First-principles data

the splitting of surface-bound HCOOH into surface-bound HCOO and H on the iridium (111) surface already carrying 1.9 ethylcyclopentadienyl ligands per square nanometer (supercell area of 1.61 nm²) was studied in optB88-vdW//rev-vdW-DF2 (remark: the same calculation in rev-vdW-DF2 missed its lab check on clean surfaces' barriers; it binds differently on the clean surface; the clean surface's cell may differ in width), where its ΔETS relative to the clean surface (gas-phase reference for both) equals -0.10 eV.

the decomposition of adsorbed MoBr4 to adsorbed MoBr3 and adsorbed Br on silicon-terminated Mo3Si(110) with 8.9 preadsorbed silicon atoms per square nanometer (supercell area of 1.35 nm²) was studied in optB88-vdW//rev-vdW-DF2 (remark: the same calculation in rev-vdW-DF2 missed its lab check on clean surfaces' barriers; the saddle has no imaginary mode on a rigid slab; the clean surface was searched harder than the layer), where its ΔETS relative to the clean surface (gas-phase reference for both) equals 0.89 eV.

the reaction Mo((CH3)3CN)2Cl2* + Si* → Mo((CH3)3CN)2Cl* + SiCl* on Mo(110) precovered with 11.4 Si per nm² (1.75 nm² cell) was studied in optB88-vdW//rev-vdW-DF2 (remark: the same calculation in rev-vdW-DF2 missed its lab check on clean surfaces' barriers; the surface itself rearranges; the clean surface's cell may differ in width), where its ΔETS relative to the clean surface (gas-phase reference for both) equals 2.69 eV.

Within optB88-vdW//rev-vdW-DF2, the reaction SiH3N(CH3)2* → SiH2N(CH3)2* + H* on Si-terminated tetragonal MoSi2(112) precovered with 2.4 (CH3)3CN per nm² (1.65 nm² cell) (remark: the same calculation in rev-vdW-DF2 missed its lab check on clean surfaces' barriers; it binds differently on the clean surface; the clean surface's cell may differ in width) is found to have a ΔETS relative to the clean surface (gas-phase reference for both) of 1.55 eV.

Within optB88-vdW//rev-vdW-DF2, the reaction HCOOH* → CHOH* + O* on Ru(0001) precovered with 1.9 (MeCp) per nm² (1.59 nm² cell) (remark: the same calculation in rev-vdW-DF2 missed its lab check on clean surfaces' barriers; the clean surface's cell may differ in width) is found to have a ΔETS relative to the clean surface (gas-phase reference for both) of 0.12 eV.

the elementary step SiH2Cl2* → SiH2Cl* + Cl* on NiSi(111) (Ni/Si termination) precovered with 1.9 ethylcyclopentadienyl (EtCp) per nm² (supercell area of 1.54 nm²) was studied in optB88-vdW//rev-vdW-DF2 (remark: the same calculation in rev-vdW-DF2 missed its lab check on clean surfaces' barriers; only an estimate, as no saddle converged; the clean surface's cell may differ in width; the clean surface's value is doubtful; it binds differently on the clean surface), where its ΔETS relative to the clean surface (gas-phase reference for both) equals -0.30 eV.

the reaction Ti(N(CH3)2)2Cl2* → Ti(N(CH3)2)2Cl* + Cl* on Al-terminated Al3Ti(110) precovered with 17.9 Ti per nm² (1.4 nm² cell) was studied in RPBE//rev-vdW-DF2 (remark: the surface itself rearranges; the program warned about an electronic state; the layer rearranges into a lower form than its reference; the top lies below the separated reactants or products), where its ΔETS relative to the clean surface (gas-phase reference for both) equals -3.51 eV.

Within optB88-vdW//rev-vdW-DF2, the reaction Cu(acac)2* + H* → Cu(acac)* + Hacac* on Al-terminated θ-CuAl2(001) precovered with 16.4 H per nm² (1.83 nm² cell, Hacac: acetylacetone (enol), acac: acetylacetonate) (remark: the same calculation in rev-vdW-DF2 missed its lab check on clean surfaces' barriers; the surface itself rearranges; the layer rearranges into a higher form than its reference, and a lower one may exist; may include a further rebuilding of the surface; the clean surface was searched harder than the layer; only an estimate, as no saddle converged; it binds differently on the clean surface; the clean surface's cell may differ in width; further bonds break past the saddle) is found to have a ΔETS relative to the clean surface (gas-phase reference for both) of 0.08 eV.